{"formula": "monoclinic HfO2", "sg": "P2_1/c, monoclinic", "case": "complex formed by a scandium substitutional on hafnium and a fluorine substitutional on oxygen (Sc_Hf–F_O), charge -1, spin 1/2, on the O site with 3 Hf at a mean 2.08 Å, about C1 symmetry, nucleus: Hf with 7 O at 2.04 to 2.26 Å, 5.67 Å from the atom with the most spin", "xc": "r2SCAN on HSE06 geometries", "remark": "hardly checked against measurements for such a metal; the orbital term is left out, and may be large; the isotropic part lacks core polarization", "¹⁷⁷Hf isotropic hyperfine parameter a_iso [MHz]": 16.0, "axial part (A∥ − A_iso)/2 of the ¹⁷⁷Hf hyperfine tensor [MHz]": -0.43}
{"formula": "ordered Hf0.5Zr0.5O2", "sg": "Pc, monoclinic", "case": "complex formed by a titanium substitutional on hafnium and an aluminum substitutional on hafnium (Ti_Hf–Al_Hf), polar orthorhombic phase, Hf and Zr in alternate (001) planes, charge 0, spin 1/2, about C1 symmetry, nucleus: Hf with 7 O at 2.05 to 2.30 Å, 3.61 Å from the atom with the most spin", "xc": "HSE06 hybrid DFT", "remark": "a lower, rearranged state exists; the isotropic part lacks core polarization", "¹⁷⁷Hf isotropic hyperfine parameter a_iso [MHz]": -7.24, "axial part (A∥ − A_iso)/2 of the ¹⁷⁷Hf hyperfine tensor [MHz]": 0.39}